1. low-density amorphous InGaZnO4 (4.75 g/cm³), O atom (neighbours Zn at 1.91 Å (which has 4 O), In at 2.07 Å (4 O), In at 2.20 Å (5 O); 2.87 Å from the defect) at an O vacancy (charge 0; the missing O was bonded to 3 In; nearest metals In at 1.8 Å, In at 1.9 Å, In at 2.3 Å, Ga at 3.2 Å and Zn at 3.6 Å): r²SCAN (remark: not checked against measurements; a learned potential made the glass; with the core hole its sign may differ) initial-state ΔBE(O 1s) vs. the O mean in the defect-free film -0.11 eV, ΔEB(O 1s, initial state) with respect to the same site in the defect-free cell 0.22 eV